First-principles data

Q: What does r2SCAN give for Lu3Sc2N4 in R-3m (NM calculation)?
A: The theoretical band gap is 0.00 eV.

Q: What does r2SCAN+U give for La2WO6 in P-3?
A: The theoretical band gap is 3.80 eV.

Task: estimate the r2SCAN result for Cu3Re2O9 in P21/m (remark: the magnetic order is undecided).
Answer: largest atomic moment 0.43 μB, magnetisation 0.06 T, size of the spin polarisation at Fermi level 100 % and lead of parallel spins over the best other order 5 meV per magnetic atom

Task: estimate the HSE06+D3 result for LiCd2AlTe4 in I-42m.
Answer: magnetic moment 0.00 μB/atom

Task: estimate the r2SCAN+rVV10 result for Pb2TiS4 in Pbam.
Answer: volume 23.8 Å³/atom

Task: estimate the RPBE result for a (010)-oriented Th2Co2In surface in Cmmm.
Answer: adsorption energy of N by RPBE -1.09 eV

Q: What does the study of adsorption in HSE06+D4 (starting from r2SCAN's structures) give for a (120)-oriented Nd8V7SiO32 surface in I222?
A: The adsorption energy of H by HSE06+D4 is -3.11 eV.

Task: estimate the r2SCAN result for Ac2MgTiO6 in R-3.
Answer: magnetic moment 0.00 μB/atom

Task: estimate the r2SCAN result for NaTi9Ta4NS25 in P3.
Answer: formation energy -1.42 eV/atom

Task: estimate the r2SCAN+rVV10 result for Cu2ZnSnTe2Se2 in C2.
Answer: magnetic moment 0.00 μB/atom

Q: What does r2SCAN give for Na3AuO2 in P42/mnm?
A: The shear modulus is 17 GPa and the Young's modulus is 46 GPa.

Q: What does r2SCAN give for LiNbTeO6 in R3?
A: The density is 5.26 g/cm³, the energy above competing phases is 5 meV/atom and the cohesive energy is 5.03 eV/atom.